Calculated properties

compound & space group & case & method & remark & result \\
\hline
GaN(0001) with an overlayer of Al2SiO5 & - & mean line of the regular Al atoms inside the amorphous Al2SiO5 in a stack & r²SCAN ΔSCF on HSE06 geometries & one small model of the interface & Al 2p core-level binding energy with respect to the valence band maximum of GaN, calibrated against one experimental line 73.78 eV \\
perovskite SrTiO3 with 1 Hf for Ti in 4 formula units & - & (001) film clamped to the lattice of SrVO3, space group P4 & r²SCAN+rVV10 & not checked against measurements; for one orientation of the dopants & strain energy relative to the unstrained cell 92.7 meV per formula unit; mean of the two in-plane principal stresses (tension taken as positive) -9.3 GPa; biaxial strain (positive = tensile) -3.23 % \\
Si dangling bond with two Si and one O back bonds near the interface of Si(001) with a HfO2/SiO2 stack & - & 0.6 Å into the Si from interface 1, the upper (001) face of Si against SiO2, total charge 0, reaction: Si-H + HCl → Si-Cl + H2 & RPBE & one path at one site in one model; not checked against measurements & energy of the initial state with respect to a lone neutral passivated site and a free HCl molecule -0.08 eV; energy of the activated complex (ref. charge-neutral passivated site alone and free HCl) 2.70 eV; E(separated products) − E(separated reactants) 0.02 eV \\
GaN (wurtzite), Ca content 8.33% and Zr content 8.33% of cation sites & - & (0001) film, εxx = εyy = 0%, single SQS cell (Ga40Ca4Zr4N48) & r²SCAN+rVV10 & not checked against measurements & lattice parameter a 3.266 Å; unit-cell edge c 5.227 Å \\
amorphous Al2O3 surface bearing 7.2 OH groups per nm² & - & reaction O-H* + MoCl5 → O-MoCl4* + HCl at a full inhibitor layer of ethanethiol (bound by EtSH + OH* → C2H5S* + H2O; 4.5 per nm²), less one molecule per cell,, surface cell area 1.11 nm² & rev-vdW-DF2//r²SCAN+rVV10 & not checked against measurements; one patch of a glass that a learned potential made; the slab has a lower form & ETS relative to the separated reactants -0.54 eV; barrier height measured from the adsorbed state 0.75 eV; TS energy on the inhibited surface relative to that on the uninhibited surface, each at its best site 0.47 eV; final-state energy with products adsorbed, relative to reactants at infinite separation -1.23 eV; overall reaction energy, separated reactants to separated products -1.01 eV \\
H2SO4-induced splitting of WO2(OH)-OWO2OH (WO3 model cluster) at its W–O bond under aqueous conditions & - & with 3 extra waters treated explicitly, 1 mol L⁻¹ preassembled etchant, metal first coordinates the incoming group & ωB97M-V/C-PCM//B3LYP-D4 & this method missed its lab check; includes the metal's uptake of water; the metal may hold too few waters; forms with a further bridge, which can be much lower, were left out & G(product complex) − G(separated reactants) at 25 °C -12.0 kJ mol⁻¹ \\
amorphous In-Ga-Zn-O (In:Ga:Zn = 1:1:2) & - & O atom (neighbours Ga at 1.85 Å (which has 4 O), Zn at 1.99 Å (4 O), Zn at 2.04 Å (4 O), Zn at 2.22 Å (4 O); 2.37 Å from the defect) at interstitial H (charge -1; as H on metal; nearest metals Zn at 1.7 Å, In at 1.9 Å, Zn at 2.3 Å, Zn at 2.9 Å and Ga at 3.1 Å) & r²SCAN ΔSCF & not checked against measurements; a learned potential made the glass; usually not the lowest form at this charge; includes a lasting rearrangement of the glass; without the cell's charged background, about 0.2 eV higher per unit of positive charge & EB(O 1s) − ⟨EB(O 1s, defect-free film)⟩ -0.20 eV \\
additional nickel atom in the amorphous Al2O3 matrix & - & defect charge +1, EF at mid-gap, mean over cells (lowest-energy site in each) & HSE06 on r²SCAN geometries & not checked against measurements; a learned potential made the glass; the glass settled further in some cells & solution energy relative to a free Ni atom -2.83 eV \\
RuAl (CsCl prototype), Σ5 (310)[001] symmetric tilt GB, Mn on Ru site & - & substitutional at the most compressed Ru site, one solute per 0.84 nm² & r2SCAN & not checked against measurements & E_seg vs. substitutional solute in bulk RuAl (E_seg < 0: segregation favored) 0.70 eV \\
free-standing wurtzite (P6_3mc) ZnO(11-20) slab with 10 cation layers & - & peroxo groups on both surfaces from 1 additional O per 29 Å² on each & LDA on r²SCAN+rVV10 geometries & not checked against measurements & γ_surf (mean of both faces, relative to the crystal and free O2 at 0 K) 1.57 J m-2; E_rel (refs. bulk P63mc WZ and free O2, 0 K) 284.6 meV per cation; peroxide formation energy per added O, referenced to the clean slab and O2 (negative = exothermic) 0.632 eV; absolute vacuum-level difference between the two surfaces 0.00 eV \\
reaction Cu(hfac)2* → Cu(CF3C(O)CC(CF3)O)(hfac)* + H* on Al-terminated θ-CuAl2(001) precovered with 3.8 C2H5 per nm² & - & 1.83 nm² cell, hfac: hexafluoroacetylacetonate & harmonic transition-state theory on rev-vdW-DF2 & this method missed its lab check on clean surfaces' barriers; the surface itself rearranges; the barrier may be too high, as the path starts above the reactants' lowest state; the layer rearranges into a higher form than its reference, and a lower one may exist; may be too fast, as any rise to the separated fragments isn't counted & log10 of the rate constant of the forward reaction in s⁻¹ at 200 °C -9.3; log10 of the rate constant of the forward reaction in s⁻¹ at 300 °C -5.4; log10 of the rate constant of the forward reaction in s⁻¹ at 400 °C -2.6 \\
cubic Sc2O3 & Ia-3 & Al on Sc's site, in its lowest form at each charge & DD-r²SCAN & not checked against measurements & relaxation volume in charge state 0 -8.4 Å^3; dE_f/dε for biaxial strain in the (001) plane, tension positive, q = 0 112 meV/%; minimum ∂E_form/∂ε over orientations, uniaxial tension along [110] with lateral relaxation, charge state 0 36 meV/%; dE_f/dε for uniaxial stress ∥ [110] (ε > 0 in tension, q = 0, max. over orientations) 50 meV/% \\
H-covered 4H-SiC(000-1) with bilayer steps & - & reaction SiHCl(g) + H* → SiH2Cl* (insertion in a surface bond) at a surface Si atom at a step's edge, 2.62 nm² cell & RPBE//r²SCAN+rVV10 & not checked against measurements & adsorption energy before reaction (negative if bound) -0.29 eV; ΔE_rxn from the separated reactants to the product -1.38 eV \\
gas-phase dissociation TiMeCl → TiCl + CH3 & - & - & ωB97M-V//ωB97X-D3(BJ) & not checked against measurements & BDE(0 K) 2.75 eV \\
gaseous TiH3 & - & name: titanium trihydride & ωB97M-V without VV10//ωB97X-D3(BJ) & not checked against measurements & average static electronic dipole polarizability 7.16 Å^3 \\
Mn at the Σ9 (114)[1-10] symmetric tilt grain boundary in fcc Ir & - & substituting for Ir 3.0 Å from the boundary plane, one solute atom per 1.25 nm² & r2SCAN & this method missed its lab check & solute segregation energy, referenced to a substitutional site in bulk Ir (negative values favour segregation) -0.13 eV \\
β-Si3N4(0001) with 6.0 OH and 6.0 NH per nm² & - & (dimethylamino)trimethylsilane adsorbed, 1.50 nm² cell, gas at 10 Pa & transition-state theory on optB88-vdW//r²SCAN+rVV10 & not checked against measurements; the slab has a lower form & log10 of the equilibrium fractional coverage by the intact molecule at 250 °C, ignoring reactions -3.5 \\
rutile-phase TiO2 doped substitutionally with 1 Al in place of Ti and interstitially with 1 H per 8 formula units & - & lowest-energy arrangement considered, (101) film with in-plane lattice parameters fixed to those of SnO2, SG P1 & r²SCAN+rVV10 & not checked against measurements; for one orientation of the dopants & average Al bond length 1.932 Å; shortest Al–X bond (X = any bonded atom) 1.879 Å; ECoN(Al) 5.8; maximum displacement d_max of Al from its ideal site 0.03 Å; average Ti bond length 1.941 Å; shortest Ti–X bond (X = any bonded atom) 1.781 Å \\
tetragonal polymorph of HfO2 (P42/nmc) with 6.25% of its cation sites taken by Lu and 6.25% by Ta & - & fully relaxed Hf28Lu2Ta2O64 supercell, one special quasi-random structure & r²SCAN+rVV10 & not checked against measurements; the tetragonal cell is distorted, and is tetragonal only on average & smallest of the three pseudocubic lattice parameters 5.063 Å; intermediate pseudocubic lattice constant 5.065 Å; largest pseudocubic lattice parameter 5.182 Å \\
hexagonal SrCo2Al9 & P6/mmm & cell and coordinates from the r²SCAN meta-GGA & HSE06 & - & ρ₀λ product along a (constant mean free path approximation) 44.0 ×10⁻¹⁶ Ω m²; ρλ along the c axis at constant λ 23.3 ×10⁻¹⁶ Ω m²; ρ×λ figure of merit (constant mean free path, from the isotropic average of the conductivity tensor) 34.0 ×10⁻¹⁶ Ω m² \\
SiCl2N(CH3)2 adsorbed on Si-terminated hexagonal MoSi2(10-11) & - & - & RPBE//rev-vdW-DF2 & the same calculation in rev-vdW-DF2 missed its lab check & ΔE_form against gas-phase CH4, NH3, SiH4, HCl and H2 0.55 eV \\
amorphous SiO2 surface bearing 4.1 OH groups per nm² & - & reaction O-H* + HfCl4 → O-HfCl3* + HCl at a full inhibitor layer of bis(dimethylamino)dimethylsilane (bound by SiMe2(NMe2)2 + H* → SiC4H12N* + C2H7N; 2.1 per nm²), surface cell area 1.45 nm² & HSE06-D3(BJ)//r²SCAN+rVV10 & not checked against measurements; one patch of a glass that a learned potential made; the slab has a lower form & final-state energy with products adsorbed, relative to reactants at infinite separation -0.76 eV; overall reaction energy, separated reactants to separated products -0.37 eV \\
the gas-phase dissociation HfCl2(OiPr)⁻ → HfCl(OiPr) + Cl⁻ & - & - & ωB97M-V//ωB97X-D3(BJ) & not checked against measurements; the spin-orbit correction may lower a closed shell slightly too much & ΔE_diss(0 K) 2.38 eV \\
the reaction 7 Al(CH3CH(CH2)CH3)3(g) + Ti(CH3)2Cp2(g) → Al3Ti(s) + 2 Al(CH3CH(CH2)CH3)2(CH3)(g) + 2 AlCp(g) + 17 CH3C(CH2)CH3(g) + 17/2 H2(g) & - & - & RPBE//rev-vdW-DF2 & this method missed its lab check, putting depositions too far uphill & ZPE-uncorrected reaction energy (electronic energies only) 8.74 eV; ΔG at 200 °C with each gas at 1 bar -9.28 eV; ΔG at 300 °C with each gas at 1 bar -12.49 eV; ΔG at 400 °C with each gas at 1 bar -15.71 eV \\
gaseous TiClBr3⁺ & - & doublet, cation of: tribromochlorotitanium & ωB97X-D3(BJ) & - & ∠(Br–Ti–Cl)_max 116 ° \\
dissociation of adsorbed SiCH2CHCH2 into adsorbed CH2CHCH2 and an adsorbed Si atom on Si-terminated NiSi2(111) & - & - & optB88-vdW//rev-vdW-DF2 & the same calculation in rev-vdW-DF2 missed its lab check & activation energy from the adsorbed reactant 0.80 eV \\
aqueous cleavage of the Si-O bond of Si(CH2Cl)(OH)2-OSiH3 (a cluster model of a low-k film or a silane's monolayer) by H3PO4 & - & 3 added explicit waters, c(etchant) = 1 mol/L, along the associative path & PBE0-D3(BJ)/SMD//B3LYP-D4 & this method missed its lab check; the change with temperature is unreliable & decadic logarithm of the Eyring–Polanyi rate per bond in s⁻¹ at 80 °C with etchant at 1 mol dm⁻³ 0.3; decadic logarithm of the Eyring–Polanyi rate per bond in s⁻¹ at 160 °C with etchant at 1 mol dm⁻³ 0.5 \\
gaseous GeCl2(OEt)⁺ & - & singlet, cation of: dichloro(ethoxo)germanium & ωB97X-D3(BJ) & - & Hirshfeld charge of the germanium atom 0.74 e; lowest Cl Hirshfeld atomic charge 0.08 e; most positive stockholder (Hirshfeld) charge of any Cl atom 0.09 e; Hirshfeld charge on the ethoxy ligand 0.09 e \\
amorphous In-Ga oxide (In:Ga = 1:5) & - & O atom (bonded to 3 Ga at 1.86 to 1.97 Å), defect-free, quenched sample 1 & LAK on r²SCAN geometries & such values missed their lab check; a learned potential made the glass & ¹⁷O quadrupole coupling C_Q (eQV_zz/h) 6.40 MHz \\
Al(CH3)3 on mono-Cl-terminated Ge(100)-2×1 (one Cl per dimer atom) & - & coverage 0.78 per nm², reacted: split into AlC2H6Cl (with Cl from the surface, on Cl) and CH3 (on Ge), 1 Al-C bond opened & r²SCAN+rVV10 & not checked against measurements; counts from the monomer, though the vapour can be largely dimers; other products may be lower & ΔE_ads, reactive, from the gas phase (exothermic < 0) -1.80 eV \\
rutile-phase TiO2 doped substitutionally with 2 La in place of Ti and interstitially with 2 H per 8 formula units & - & most stable configuration found, fully relaxed, P-1 symmetry, ideal rutile axes, a ≤ b & r²SCAN+rVV10 & not checked against measurements; the rutile cell is probably only metastable; the rutile cell is partly reconstructed & lattice parameter a 5.052 Å; lattice constant b 5.326 Å; cell parameter along the c axis 3.017 Å; cell volume per formula unit 39.30 Å^3; greatest deviation of any interaxial angle from 90° 13.9 ° \\
diffusion of the pair of substitutional S and a vacancy on Al sites along the Σ5 (310)[001] symmetric tilt grain boundary in L12 Al3Sc & - & - & RPBE & not checked against measurements & [001] migration barrier 1.31 eV; [1-30] migration barrier 2.04 eV; lowest activation energy for migration along the boundary minus that in the bulk 0.08 eV; migration barrier in the easiest direction minus the bulk's, plus the segregation energy -2.10 eV \\